DFT results

A (110)-oriented surface of Ca1 Cl2 (Fm$\bar{3}$m) (9.4 Å thick) was studied in HSEsol, where its ionization energy equals 7.2 eV.
A (010)-oriented surface of Al4 As1 P1 Sb2 (Cm) (4.1 Å thick) was studied in HSE06, where its ionization energy equals 6.0 eV.
A (11$\bar{2}$0)-oriented surface of Ba1 Ca1 Ga4 P4 (P$\bar{3}$m1) (3.9 Å thick) was studied in revPBE, where its ionization energy equals 2.9 eV.
Within LAK, the (110) surface of zinc-blende GaAs (F-43m) (12.1 Å film) is found to have an ionization energy of 5.2 eV. Measurements on the (110) surface of GaAs (F-43m) find an ionisation energy of 5.4 eV (single crystal, (110) face, cleaved surface, photoelectric yield spectra).